First-principles data

SrCd2O3 [Immm] | HSE06 | calculated band gap: 1.33 eV
Tl2Cu2SnTe4 [Fmm2] | HSE06 | calculated band gap: 0.83 eV
Ca3Pd2As3 [Cmcm], no spin | r2SCAN | calculated band gap: 0.00 eV
AgCu2PS4 [Pmn21] | DD-r2SCANH with spin-orbit coupling | calculated band gap: 2.48 eV